{"compound": "NiAs-type manganese selenide", "system": "+1% isotropic strain within the (0001) plane", "method": "DFT-PBEsol", "largest single-site spin moment (m_max) [μ_B]": 4.073}